Calculated properties

C9H15N3O6S (space group P-1, #2) / r²SCAN + SOC / magnitude of the valence-band spin splitting 0.00 meV / spin-splitting parameter α of the valence band 0.00 eV Å / conduction-band spin splitting Δc 0.00 meV / linear spin-splitting coefficient of the conduction band 0.00 eV Å
CsYZnO3 (space group Cmcm) / r²SCAN + SOC / magnitude of the valence-band spin splitting 0.00 meV / spin-splitting parameter α of the valence band 0.00 eV Å / conduction-band spin splitting Δc 0.00 meV / linear spin-splitting coefficient of the conduction band 0.00 eV Å